Calculations on CuH$_{10}$As$_{4}$O$_{16}$ [P$\bar{1}$] with r2SCAN+rVV10 shifted to the HSE06 gap yield an index of refraction at 589 nm for light polarized 4° from the c-axis of 1.61, a real part of the refractive index at 589 nm with the electric field 38° off the b axis of 1.63 and a 589 nm refractive index along an indicatrix axis inclined at 39° to a of 1.67.
With r2SCAN+U shifted to the HSE06 gap, we obtain for TbMn$_{2}$O$_{5}$ [Pbam] a RI at 589 nm (along a) of 2.24, a refractive index n$_{b}$ at 589 nm of 2.39 and a refractive index along the c axis at 589 nm of 2.43.
Calculations on C2H5Cl3O [Pca21] with r2SCAN+rVV10 shifted to the HSE06 gap yield a RI at 589 nm (along a) of 1.63, a refractive index n$_{b}$ at 589 nm of 1.63 and a refractive index along the c axis at 589 nm of 1.58.
Calculations on Na$_{3}$Cu$_{2}$IrO$_{6}$ [C2/m] with r2SCAN shifted to the HSE06 gap yield a RI at 589 nm (along a) of 0.53, a refractive index n$_{b}$ at 589 nm of 0.58 and an index of refraction at 589 nm for light polarized perpendicular to the ab-plane of 2.04.
Calculations on K$_{2}$Mo(BO$_{3}$)$_{2}$ [P$\bar{1}$] with r2SCAN+U shifted to the HSE06 gap yield an index of refraction at 589 nm for light polarized 26° from the c-axis of 1.76, a real part of the refractive index at 589 nm with the electric field 37° off the b axis of 1.92 and a 589 nm refractive index along an indicatrix axis inclined at 23° to a of 2.02.
Calculations on NaBiWTeO8 [I-4] with r2SCAN shifted to the HSE06 gap+SOC yield a n$_{⊥c}$ (λ = 589 nm) of 2.20 and a refractive index along the c axis at 589 nm of 2.18.
Calculations on K$_{3}$TmNb$_{2}$O$_{8}$ [P$\bar{3}$m1] with r2SCAN shifted to the HSE06 gap yield a n$_{⊥c}$ (λ = 589 nm) of 1.78 and a refractive index along the c axis at 589 nm of 1.86.
With r2SCAN+rVV10 shifted to the HSE06 gap, we obtain for BaGdAgS$_{3}$ [Cmcm] a RI at 589 nm (along a) of 2.62, a refractive index n$_{b}$ at 589 nm of 2.54 and a refractive index along the c axis at 589 nm of 2.60.
Calculations on HgHfCl$_{6}$ [R$\bar{3}$] with r2SCAN+rVV10 shifted to the HSE06 gap yield a n$_{⊥c}$ (λ = 589 nm) of 2.11 and a refractive index along the c axis at 589 nm of 2.13.
Calculations on Zn$_{3}$P$_{2}$S$_{8}$ [P$\bar{4}$n2] with r2SCAN shifted to the HSE06 gap yield a n$_{⊥c}$ (λ = 589 nm) of 2.41 and a refractive index along the c axis at 589 nm of 2.37.
Calculations on NaCdP [Pnma] with r2SCAN shifted to the HSE06 gap yield a RI at 589 nm (along a) of 3.33, a refractive index n$_{b}$ at 589 nm of 3.44 and a refractive index along the c axis at 589 nm of 4.02.
With r2SCAN shifted to the HSE06 gap, we obtain for Fr2AmO3 [Cmc21] a RI at 589 nm (along a) of 1.92, a refractive index n$_{b}$ at 589 nm of 2.06 and a refractive index along the c axis at 589 nm of 2.41.
With r2SCAN+rVV10 shifted to the HSE06 gap, we obtain for Ca$_{2}$EuSbBr$_{3}$ [P4/mmm] a n$_{⊥c}$ (λ = 589 nm) of 2.11 and a refractive index along the c axis at 589 nm of 2.14.
Calculations on C$_{6}$H$_{6}$CdINO$_{3}$ [P$\bar{1}$] with r2SCAN+rVV10 shifted to the HSE06 gap yield a refractive index at 589 nm nearly normal to the bc plane of 1.67, a real part of the refractive index at 589 nm with the electric field 52° off the b axis of 1.88 and an index of refraction at 589 nm for light polarized 38° from the c-axis of 1.92.
Calculations on K$_{2}$AgBi [Cmcm] with r2SCAN shifted to the HSE06 gap+SOC yield a RI at 589 nm (along a) of 2.93, a refractive index n$_{b}$ at 589 nm of 4.49 and a refractive index along the c axis at 589 nm of 3.63.
Calculations on RbCeMnO4 [Imma] with r2SCAN+U shifted to the HSE06 gap yield a RI at 589 nm (along a) of 2.04, a refractive index n$_{b}$ at 589 nm of 2.11 and a refractive index along the c axis at 589 nm of 2.29.